Computed values

ScGa3Al4N8 in R-3m, No. 166 by PBEsol (remark: doubtful: it includes the strain energy of another functional's geometry) -> energy relative to the composition-weighted average of ScAlN2 and GaAlN2 in their R-3m forms 9.134 meV per atom